Computed values

At the DFT (r2SCAN) level, V_Cd⁰ in Hg₃CdSe₂Te₂ (space group R3m, #160) (32-site supercell) shows a mean outward shift of the defect site's first shell of neighbours of -0.167 Å and a largest shift of a host atom of 0.348 Å.
According to DFT (r2SCAN), V_Au⁰ in Zn₃AuSr₂ (space group Fmmm, #69) (36-site supercell) has a mean outward shift of the defect site's first shell of neighbours of 0.126 Å and a largest shift of a host atom of 0.132 Å.
At the hybrid DFT (HSE06) level, a neutral W-on-Zr antisite in BaZrWN4 (space group P21/m) (28-atom cell) shows a mean outward shift of the defect site's first shell of neighbours of -0.112 Å and a largest shift of a host atom of 0.246 Å.
At the DFT (r2SCAN) level, a neutral Fe vacancy in FeCo3Al2 (space group P4/mmm) (24-atom cell) shows a mean outward shift of the defect site's first shell of neighbours of -0.030 Å and a largest shift of a host atom of 0.040 Å.
According to r2SCAN+rVV10, V_Nb⁰ (site 4 of 4) in WNb₄Se₁₀ (space group Cm, #8) (45-site supercell) has a mean outward shift of the defect site's first shell of neighbours of -0.029 Å and a largest shift of a host atom of 0.084 Å.
According to DFT (r2SCAN), V_Ge⁰ (next to 5 Ge and 5 Mo) in Mo₂SiGe₃ (space group Cm, #8) (36-site supercell) has a mean outward shift of the defect site's first shell of neighbours of -0.036 Å and a largest shift of a host atom of 0.244 Å.
According to r2SCAN+rVV10, a neutral Se-on-Ta antisite (next to 6 Se) in TaWSe3Te (space group P3m1) (36-atom cell) has a mean outward shift of the defect site's first shell of neighbours of 0.173 Å and a largest shift of a host atom of 0.211 Å.
According to DFT (r2SCAN), Se_Cl⁰ in Ni₃Se₄O₁₀Cl₂ (space group C2/m, #12) (38-site supercell) (remark: not the ground state) has a mean outward shift of the defect site's first shell of neighbours of -0.020 Å and a largest shift of a host atom of 0.075 Å.
At the DFT (r2SCAN) level, Pd_Cr⁰ in Au₂PdCr (space group P4/mmm, #123) (32-site supercell) shows a mean outward shift of the defect site's first shell of neighbours of 0.009 Å and a largest shift of a host atom of 0.024 Å.
At the DFT-PBEsol level, V_C⁰ in TaC (space group I4/mmm, #139) ((001)-oriented, in-plane biaxial strain of -1.6%, supercell size 32 atoms) shows a mean outward shift of the defect site's first shell of neighbours of 0.023 Å and a largest shift of a host atom of 0.035 Å.
At the DFT (r2SCAN) level, Pd_Sb⁰ (site 2 of 2) in GaPd₁₂Sb₃ (space group P4/mmm, #123) (32-site supercell) shows a mean outward shift of the defect site's first shell of neighbours of -0.007 Å and a largest shift of a host atom of 0.121 Å.
At the r2SCAN+rVV10 level, V_Te⁰ (site 3 of 7) in WNb₃SeTe₇ (space group Cm, #8) (36-site supercell) shows a mean outward shift of the defect site's first shell of neighbours of 0.310 Å and a largest shift of a host atom of 1.673 Å.
At the r2SCAN+D3(BJ) level, V_I⁰ in RuI₃ (space group P-31m, #162) (24-site supercell) shows a mean outward shift of the defect site's first shell of neighbours of 0.113 Å and a largest shift of a host atom of 0.148 Å.
According to DFT (r2SCAN), V_Si⁰ (8-fold site) in Sr₃Si₅ (space group P31m, #157) (48-site supercell) has a mean outward shift of the defect site's first shell of neighbours of 0.061 Å and a largest shift of a host atom of 0.147 Å.
According to DFT-PBEsol, V_Cr⁰ (13-fold site) in IrCr₅ (space group P4/mmm, #123) (24-site supercell) has a mean outward shift of the defect site's first shell of neighbours of -0.049 Å and a largest shift of a host atom of 0.160 Å.
At the DFT (r2SCAN) level, V_Al⁰ (next to 7 Mo and 5 Nb) in Al₂Pt₂Mo₇Nb₅ (space group Pm, #6) (32-site supercell) shows a mean outward shift of the defect site's first shell of neighbours of -0.026 Å and a largest shift of a host atom of 0.078 Å.
According to DFT (r2SCAN), V_N⁰ in IrZr₃N (space group Cmcm, #63) (30-site supercell) has a mean outward shift of the defect site's first shell of neighbours of 0.076 Å and a largest shift of a host atom of 0.103 Å.
According to DFT (r2SCAN), Au_Ru⁰ in Zn₂AuRu (space group P4/mmm, #123) (32-site supercell) has a mean outward shift of the defect site's first shell of neighbours of 0.048 Å and a largest shift of a host atom of 0.063 Å.
According to DFT (r2SCAN), a neutral Sr-on-Au antisite in Sr2Pt3AuAs4 (space group P-4m2) (40-atom cell) has a mean outward shift of the defect site's first shell of neighbours of 0.207 Å and a largest shift of a host atom of 0.209 Å.
According to r2SCAN+rVV10, V_F⁰ in CoS₂O₆F₂ (space group P-3, #147) (33-site supercell) has a mean outward shift of the defect site's first shell of neighbours of -0.038 Å and a largest shift of a host atom of 0.083 Å.
At the DFT (r2SCAN) level, V_As⁰ (site 4 of 7) in Al₄In₃As₇ (space group Cm, #8) (42-site supercell) shows a mean outward shift of the defect site's first shell of neighbours of -0.153 Å and a largest shift of a host atom of 0.925 Å.
At the DFT (r2SCAN) level, V_N⁰ in ZnTi₃CN (space group P-3m1, #164) (48-site supercell) shows a mean outward shift of the defect site's first shell of neighbours of 0.056 Å and a largest shift of a host atom of 0.059 Å.
At the DFT (r2SCAN) level, Mg_In⁰ in InMg₅ (space group Cmmm, #65) (36-site supercell) shows a mean outward shift of the defect site's first shell of neighbours of 0.013 Å and a largest shift of a host atom of 0.019 Å.
At the DFT (r2SCAN) level, W_V⁰ in WV₆O₁₂ (space group R-3, #148) (38-site supercell) shows a mean outward shift of the defect site's first shell of neighbours of -0.030 Å and a largest shift of a host atom of 0.251 Å.